Calculated properties

compound & symmetry & system & method & substitutional energy [eV] \\
\hline
PtY5Se4 & Fmmm & Te_Se (site 1 of 2), 1/12 substitution & GGA-PBEsol & 1.3 \\